Computed values

BaPd3Sn2 (space group P6mm); HSE06, intrinsic part, bands filled at 300 K; spin Hall conductivity in HSE06: 169 ħ/e S/cm; spin Hall conductivity in HSE06 with the spin along its own flow: 129 ħ/e S/cm
In2Se2S (space group I4_1md, No. 109); HSE06 hybrid DFT; calculated band gap: 2.35 eV
La4Te7 (space group P-4b2, No. 117), temperature: 300; Boltzmann equation in r²SCAN+rVV10 (remark: without scattering by electrons; metallic, and in good metals electrons carry most of the heat; the lattice part leaves out scattering by electrons, so may be too high); mean lattice thermal conductivity in r2SCAN with dispersion forces at 300 K: 2.11 W/(m K); lattice thermal conductivity in its worst direction at 300 K by the Boltzmann equation in r2SCAN: 2.03 W/(m K); ratio of the best direction's lattice thermal conductivity to the worst's at 300 K by the Boltzmann equation in r2SCAN: 1.06
LiRhPb4 (space group I4/mcm, No. 140); r²SCAN+rVV10; shear modulus: 26 GPa; Young's modulus: 69 GPa
ordered Cd0.5Zn0.5Te0.25S0.75 (space group C2, No. 5); AMSET without the carriers' screening of phonons (r²SCAN's bands fitted to HSE06's, with spin-orbit coupling); mobility of holes at 600 K by AMSET: 10 cm²/(V s); peak power factor with holes at 600 K by AMSET: 7.9 μW/(cm K²); Seebeck coefficient with 10¹⁹ holes per cm³ at 600 K by AMSET: 407 μV/K; peak figure of merit with holes at 600 K for an assumed lattice: 0.35; mobility of holes at 600 K by AMSET along the second-best axis: 10 cm²/(V s); rate at which polar phonons scatter holes in the pure crystal at 600 K: 177.7 per ps
AgIn3As2Te2 (space group P-4m2); r²SCAN+rVV10; bulk modulus: 51 GPa
IrVO5 (space group C2/c); r2SCAN meta-GGA; volume: 13.1 Å³ per atom
K2CdGeS4 (space group I-42m, No. 121); r2SCAN meta-GGA; calculated band gap: 3.06 eV
stannite Cu2ZnGeS4; r²SCAN+rVV10; volume: 18.3 Å³ per atom
GdZnTl (space group P6_3/mmc, No. 194); r2SCAN meta-GGA; formation energy: -0.39 eV per atom
Magnéli phase V5O9 (space group P-1, No. 2); Meep, on r²SCAN+U; wire-grid extinction ratio at 365 nm: 6.9 dB; wire-grid transmittance at 365 nm: 83 %
I-Cu2WS4 (space group I-42m, No. 121); PBEsol, with HSE06's band energies; acoustic phonons' share of the electrons' resistance, to the nearest 5%: 40 %; momentum relaxation time of electrons: 46 fs; electron mobility from full matrix elements, along the best axis: 59 cm²/(V s); size of the Seebeck coefficient with 10¹⁸ electrons per cm³, by that model: 530 μV/K; electrons' density-of-states mass on HSE06's bands: 2.16 mₑ; electron mobility in the basal plane: 59 cm²/(V s)